{"compound": "reaction Ti(CH3CH(CH3)O)2(NH2)* → Ti(CH3CH(CH3)OH)(CH3CH(CH3)O)(NH)* on N/Ti-terminated TiN(100)", "method": "rev-vdW-DF2", "remark": "this method puts whole depositions too far uphill", "reaction energy (each species adsorbed separately) [eV]": 1.67}
{"compound": "clean silicon (001) surface with a 2×1 reconstruction", "system": "reaction Sn (adatom) + Si (top layer) → Sn (top layer) + Si (adatom) (an adatom's exchange into the top layer), 2.36 nm² surface cell", "method": "HSE06-D3(BJ)//r2SCAN+rVV10", "remark": "not checked against measurements; a bare dimer is flat rather than buckled in some state; its electronic state is in doubt", "reaction energy [eV]": 0.23}
{"compound": "the reaction cyclo[C(CCH3)CHCH(O)CHCH]* → cyclo[C(CCH2)CHCH(O)CHCH]* + H* on Ru(10-11)", "method": "RPBE//rev-vdW-DF2", "remark": "not checked against measurements", "reaction energy (each species adsorbed separately) [eV]": -0.13}
{"compound": "decomposition of surface-bound BHF to surface-bound BF and hydrogen adatom on W(110)", "method": "optB88-vdW//rev-vdW-DF2", "remark": "not checked against measurements", "reaction energy (each species adsorbed separately) [eV]": -0.27}
{"compound": "amorphous SiO2 structure of typical density obtained via bond-switching moves", "system": "reaction Si-O + H2O → Si-OH + H-O of one molecule with one Si-O bond, attack on Si bonded to 4 O, cleaving one 1.64 Å bond to O that bridges 2 Si at 143°, site chosen for low product energy", "method": "rev-vdW-DF2 on r2SCAN+rVV10 geometries", "remark": "the same calculation in r2SCAN+rVV10 missed its lab check on reaction energies; the glass is a bond-switching model", "reaction energy (from the free gas and the empty glass, negative if favourable) [eV]": -0.74}
{"compound": "SiFN(CH3)2* → SiN(CH3)2* + F* on the Si-terminated (10-11) surface of hexagonal MoSi2", "method": "optB88-vdW//rev-vdW-DF2", "remark": "not checked against measurements", "reaction energy (each species adsorbed separately) [eV]": 0.13}
{"compound": "reaction Ti(N(CH3)2)2(CH3)Cl* + H* → Ti(N(CH3)2)2Cl* + CH4* on Al-terminated γ-TiAl(110)", "method": "optB88-vdW//rev-vdW-DF2", "remark": "this method puts whole depositions too far uphill", "reaction energy (each species adsorbed separately) [eV]": -0.13}
{"compound": "the reaction Al(CH3CH(CH2)CH3)2(CH2CHCH2)* → Al(CH3CH(CH2)CH3)(CH2CHCH2)* + CH3CH(CH2)CH3* on Al/Rh-terminated RhAl(110)", "method": "rev-vdW-DF2", "remark": "this method puts whole depositions too far uphill; a bond is so stretched that an adsorbate may be little more than its pieces", "reaction energy (each species adsorbed separately) [eV]": -0.04}
{"compound": "decomposition of surface-bound SiHCl to surface-bound SiH and chlorine adatom on Rh(211)", "method": "r2SCAN+rVV10//rev-vdW-DF2", "remark": "not checked against measurements; the slab's lower magnetic state isn't used", "reaction energy (each species adsorbed separately) [eV]": -1.31}
{"compound": "AlN(0001) with 0.75 ML NH2 + 0.25 ML NH3 on the surface Al atoms", "system": "reaction N-H* + Mo(NMe2)4 → N-Mo(NMe2)3* + HNMe2 (Mo(NMe2)4 = tetrakis(dimethylamido)molybdenum), 1.00 nm² supercell", "method": "rev-vdW-DF2//r2SCAN+rVV10", "remark": "not checked against measurements; a structure isn't fully relaxed; its electronic state is in doubt; the polar slab has an unscreened field", "reaction energy (from the separated reactants to the adsorbed products) [eV]": -0.40, "desorption energy of the gaseous product [eV]": 0.35}
{"compound": "decomposition of surface-bound Ni(CH2CHCH2)(CH2CHCH) to surface-bound Ni(CH2CHCH2) and CH2CHCH on silicon-terminated NiSi2(111)", "method": "r2SCAN+rVV10//rev-vdW-DF2", "remark": "this method puts whole depositions too far uphill", "reaction energy (each species adsorbed separately) [eV]": -0.54}
{"compound": "Pt(CH3)* → Pt(CH2)* + H* step on the Si-terminated PtSi(011) slab (axes b < a < c)", "method": "optB88-vdW//rev-vdW-DF2", "remark": "this method puts whole depositions too far uphill", "reaction energy (each species adsorbed separately) [eV]": 0.09}
{"compound": "decomposition of surface-bound CH3OH to surface-bound CH2OH and H on Ir(111) with 3.9 coadsorbed F atoms per nm²", "system": "surface cell area 1.03 nm²", "method": "r2SCAN+rVV10//rev-vdW-DF2", "remark": "not checked against measurements", "reaction energy (each species adsorbed separately) [eV]": -0.12}
{"compound": "amorphous Al2O3 surface with an OH density of 7.2 nm⁻²", "system": "reaction OH* + HexSH → C6H13S* + H2O (HexSH = hexanethiol), 1.11 nm² supercell", "method": "r2SCAN+rVV10", "remark": "not checked against measurements; one patch of a glass that a learned potential made; the product isn't quite the equation's; the slab has a lower form", "reaction energy (from the separated reactants to the separated products) [eV]": -0.14}
{"compound": "NiSi(010) surface step CH3OH(ad) → CH2OH(ad) + H(ad) (Ni/Si-terminated, cell edges b < a < c)", "method": "RPBE//rev-vdW-DF2", "remark": "not checked against measurements", "reaction energy (each species adsorbed separately) [eV]": -0.22}
{"compound": "the reaction Al(N(CH3)2)(CH3)2* → Al(CH3)2* + N(CH3)2* on Mo(110)", "method": "optB88-vdW//rev-vdW-DF2", "remark": "this method puts whole depositions too far uphill", "reaction energy (each species adsorbed separately) [eV]": 0.02}
{"compound": "H transfer to the surface, SiHOC(CH3)(CHC(CH3)(O))* → SiOC(CH3)(CHC(CH3)(O))* + H*, on Si-terminated CoSi2(111)", "method": "optB88-vdW//rev-vdW-DF2", "remark": "not checked against measurements", "reaction energy (each species adsorbed separately) [eV]": 0.33}
{"compound": "a-Si:H with 10 at.% H (H12Si108 model)", "system": "reaction Si-Si + NH3 → Si-NH2 + H-Si of one molecule with one Si-Si bond, at one representative 2.36 Å bond, attacked Si coordinated to 4 Si, leaving Si coordinated to 4 Si at 88°, 102° and 111° to that bond", "method": "r2SCAN+rVV10", "remark": "this method missed its lab check on reaction energies; a learned potential made the glass; other bonds change too; some cells of the glass have a lower form; the search may have missed a lower form", "reaction energy (from the free gas and the empty glass, negative if favourable) [eV]": 2.20}
{"compound": "MgSiO3 (amorphous)", "system": "reaction Mg-O + H2O → Mg-OH + H-O of one molecule with one Mg-O bond, at one typical 2.35 Å bond of the attacked MgO6 unit, leaving-group O attached to 1 Si and 3 Mg, its other bonds at 79°, 113° and 126° to this one", "method": "PBE0-D3(BJ) on r2SCAN+rVV10 geometries", "remark": "the same calculation in r2SCAN+rVV10 missed its lab check on reaction energies; a learned potential made the glass; other bonds change too; the search is unsure in glasses with a metal; the molecule falls apart with no barrier", "reaction energy (from the free gas and the empty glass, negative if favourable) [eV]": 0.27}
{"compound": "amorphous HfO2 surface with an OH density of 6.7 nm⁻²", "system": "reaction O-H* + HfCl4 → O-HfCl3* + HCl at a full inhibitor layer of trimethoxy(phenyl)silane (bound by SiPh(OMe)3 + H* → SiC8H11O2* + CH4O; 2.5 per nm²), 1.19 nm² supercell", "method": "optB88-vdW//r2SCAN+rVV10", "remark": "not checked against measurements; one patch of a glass that a learned potential made; other bonds change too", "reaction energy (from the separated reactants to the adsorbed products) [eV]": 0.16, "reaction energy (from the separated reactants to the separated products) [eV]": 0.32}
{"compound": "C2H4* dissociation into CH2CH* and H* on the Si-terminated C49-TiSi2(021) surface (a < c < b)", "method": "r2SCAN+rVV10//rev-vdW-DF2", "remark": "not checked against measurements", "reaction energy (each species adsorbed separately) [eV]": -0.03}
{"compound": "clean Cu(111)", "system": "reaction Hf(NMe2)4 → Hf(NMe2)3* + NMe2* (Hf(NMe2)4 = tetrakis(dimethylamido)hafnium) at a full inhibitor layer of butyl(dimethylamino)dimethylsilane (bound by SiMe2(nBu)(NMe2) → SiC8H20N* + ½ H2; 1.3 per nm²), 1.48 nm² supercell", "method": "optB88-vdW//r2SCAN+rVV10", "remark": "not checked against measurements; the inhibitors move aside, over an unknown barrier", "reaction energy (from the separated reactants to the adsorbed products) [eV]": 0.16}
{"compound": "CH2OH(ads) → CH2(ads) + OH(ads) on Al-terminated theta-CuAl2(001)", "method": "rev-vdW-DF2", "remark": "not checked against measurements", "reaction energy (each species adsorbed separately) [eV]": -2.01}
{"compound": "PO(ads) → O(ads) + P(ads) on RuSi(110) (CsCl type, Ru/Si termination)", "method": "RPBE//rev-vdW-DF2", "remark": "not checked against measurements", "reaction energy (each species adsorbed separately) [eV]": 0.18}